First-principles data

monoclinic Ba2Zn(PO4)2 (C2/m) by r2SCAN meta-GGA -> stiffness matrix element C44 8.2 GPa, stiffness matrix element C55 27.3 GPa, stiffness matrix element C66 17.9 GPa, stiffness matrix element C15 2.0 GPa, stiffness matrix element C25 4.7 GPa, stiffness matrix element C35 -5.8 GPa
Cs2TiCl2F4 (C2/m) by r²SCAN+rVV10 -> hole effective mass along [010] 3.2 mₑ, hole effective mass at 6° from the normal to the bc plane 9.8 mₑ, hole effective mass at 6° from the c axis 13 mₑ
Sc2MgN (P63/mmc) by r2SCAN meta-GGA -> B_0 79 GPa
Na2CaZnAs2 (Pmc21) by HSE06 hybrid DFT -> calculated lowest direct bandgap 0.96 eV, calculated band gap with SOC 0.89 eV
cubic Ca6YS8 (Fm-3m) by r2SCAN meta-GGA -> shortest Y–S distance 2.73 angstrom, shortest Ca–S distance 2.84 angstrom
rhombohedral BaMgAu4In2 (R-3m) by r2SCAN meta-GGA -> plasma energy 5.43 eV, Fermi velocity v_F (rms) 7.99 ×10⁵ m/s, resistivity–mean free path product (ρλ) 14.6 ×10⁻¹⁶ Ω m², lowest plasma frequency ω_p 2.70 eV, plasma frequency along the direction where it is highest 6.37 eV, product of resistivity and electron mean free path along the most favourable axis 11.1 ×10⁻¹⁶ Ω m²
orthorhombic Na2BiAcF8 (Pmmm) by r2SCAN meta-GGA -> splitting of the top two valence bands 1.20 eV
Pd8GaAl2 (Immm) by r2SCAN meta-GGA -> L* (CIELAB colour) 83, CIE 1976 a* coordinate -1, b* (CIELAB color) 2, chroma (C*_ab) 2